compound  system  theory  remark  initial-state Ga 1s binding energy relative to the average for gallium in the defect-free film [eV]  initial-state gallium 1s core-electron binding energy minus that of the same atom without the defect [eV]
non-crystalline In-Ga oxide of metal composition In:Ga = 1:1  Ga atom (bonded to 5 O; 3.44 Å from the defect) at interstitial H (charge -1; as H on metal; nearest metals In at 1.8 Å, Ga at 2.1 Å, In at 2.3 Å, Ga at 3.3 Å and In at 3.4 Å)  r²SCAN  not checked against measurements; a learned potential made the glass; usually not the lowest form at this charge; without the cell's charged background, about 0.2 eV higher per unit of positive charge; with the core hole its sign may differ  -0.14  -0.10
amorphous InGaZnO4 of low density (5.24 g/cm³)  Ga atom (neighbours O at 1.83, 1.84 and 1.89 Å; H at 1.59 Å; nearest metal Zn at 3.09 Å; 1.59 Å from the defect) at an O vacancy holding one H (charge -1; as H on metal; the missing O was bonded to 2 In, 1 Ga and 1 Zn; nearest metals Zn at 1.8 Å, Ga at 1.9 Å, In at 2.0 Å, In at 2.6 Å and In at 3.8 Å)  r²SCAN  not checked against measurements; a learned potential made the glass; it may ionize in a larger cell; metals trap two of the electrons, and in HSE06 such forms are almost never as stable as charge +1; without the cell's charged background, about 0.2 eV higher per unit of positive charge; with the core hole its sign may differ  -0.01  -0.09
glassy Ga2O3  Ga atom (with a share of the trapped electrons; neighbours O at 1.89, 1.91 and 1.93 Å; nearest metal Ga at 2.37 Å; 3.17 Å from the defect) at interstitial H (charge -1; as a hydroxyl; nearest metals Ga at 2.4 Å, Ga at 2.7 Å, Ga at 2.8 Å, Ga at 2.9 Å and Ga at 3.1 Å)  r²SCAN  not checked against measurements; a learned potential made the glass; metals trap two of the electrons, and in HSE06 such forms are almost never as stable as charge +1; without the cell's charged background, about 0.2 eV higher per unit of positive charge; with the core hole its sign may differ  -0.24  -0.14
non-crystalline In–Ga–Zn oxide with [In]:[Ga]:[Zn] = 1:2:1  Ga atom (with a share of the trapped electrons; neighbours O at 1.84, 1.86 and 1.99 Å; nearest metal Ga at 2.47 Å; 1.64 Å from the defect) at an O vacancy (charge 0; the missing O was bonded to 3 Ga; nearest metals Ga at 1.6 Å, Ga at 1.6 Å, Ga at 2.4 Å, Ga at 3.2 Å and Zn at 3.4 Å)  r²SCAN  not checked against measurements; a learned potential made the glass; with the core hole its sign may differ  -0.11  0.18